Computed values

* dangling O bond (O bonded to only one Al) near the amorphous Al2O3/single-layer MoS2 interface, 0.9 Å into the amorphous Al2O3 from interface 2, total charge 0, reaction: O-H + H′2 → O-H′ + HH′: HSE06+D3(BJ) (remark: one path at one site in one model; not checked against measurements) forward activation energy 1.72 eV, reverse reaction barrier 1.72 eV, reaction energy 0.00 eV